MgO (Fm-3m), N on O's site next to N on O's site, charge +3, C2v symmetry; r2SCAN meta-GGA; length of the defect's N-N bond 1.192 Å; total spin moment m_spin 1 μB
rhombohedral perovskite LaAlO3, pair made of N on the O site and N on the O site, charge state +4, C1 symmetry; r2SCAN meta-GGA (remark: the structure may be metastable in r2SCAN); length of the defect's N-N bond 1.118 Å; total spin moment m_spin 0 μB